Computed values

Task: estimate the r2SCAN shifted to the HSE06 gap result for trigonal AlCaSiH (#156).
Answer: n(E ⊥ c) at 589 nm 4.58 and n (E ∥ c, λ = 589 nm) 4.11

Task: estimate the r2SCAN shifted to the HSE06 gap result for triclinic CaGa$_2$Se$_4$O$_{12}$ (#2).
Answer: index of refraction at 23° to the b-axis for a wavelength of 589 nm 1.84, RI at 589 nm (18° from the c axis) 1.94 and real part of the refractive index at 589 nm with the electric field 7° off the a axis 1.97

Q: What does r2SCAN+U+rVV10 shifted to the HSE06 gap give for TlMn2SbCl8 (C2/m)?
A: The refractive index for 589 nm light polarised parallel to the b-axis is 2.04, the n(589 nm) nearly ⊥ bc is 2.06 and the RI at 589 nm (5° from the c axis) is 2.09.

Q: What does r2SCAN+U shifted to the HSE06 gap give for orthorhombic VCrY$_2$O$_8$ (#22)?
A: The refractive index n along [100] at λ = 589 nm is 2.24, the refractive index for 589 nm light polarised parallel to the b-axis is 2.04 and the n (E ∥ c, λ = 589 nm) is 2.02.